DFT results

At the HSE06 level, monoclinic AlNa₅Si₂O₈ [C2] shows a calculated smallest direct gap of 5.30 eV.
Experiment gives BiTe (P-3m1) a density of 8.23 g/cm³ (tsumoite, calculated from X-ray cell). According to r2SCAN+D4, tsumoite (bismuth monotelluride) has a mass density of 7.92 g/cm^3, an energy above the lowest-energy combination of other phases of 4 meV per atom and a Fermi-level density of states of 0.02 per eV per atom.